Computed values

Compound  Space group  Method  Enthalpy of formation [eV per atom]
iron boride (Fe5B2)  C2/c, monoclinic  vdW-DF-cx  -0.25